DFT results

Crystal; Space group; System; Method; net magnetization [μB per atom]
Mn2RuPtAs2; Pmn2_1; -; optB88-vdW; 1.05
WCo3PtNi3; P-4m2; -1% [110] uniaxial strain; DFT-PBEsol; 0.39
NiBr3; R-3; on the lattice of CrBr3; rev-vdW-DF2; 0.25
ordered CoGe0.5Si0.5; P4/mmm; at p = 8 GPa; LDA (VWN); 0.13
VSnS4; Cmmm; at p = 0.5 GPa; DFT-PBEsol; 0.17
Mn2ZrTiO6; R3; +0.5% uniaxial strain along [1-100]; PBE+U; 0.00
B2 ErZn; Pm-3m; +1% uniaxial strain along [110]; r2SCAN+D4; 1.44
HgMnTe2; P-4m2; under biaxial strain of +1.5% in the (001) plane; HSE03; 0.00